{"compound": "In4BSb5", "space_group": "Imm2", "method": "PET-OMAD-S (machine-learned potential)", "lowest zone-center optical phonon frequency (negative if imaginary) [cm-1]": 30.94}
{"compound": "Ga4NP2As", "space_group": "Cm", "system": "+1.2% equibiaxial strain in (001)", "method": "PBEsol", "lowest zone-center optical phonon frequency (negative if imaginary) [cm-1]": 72.53}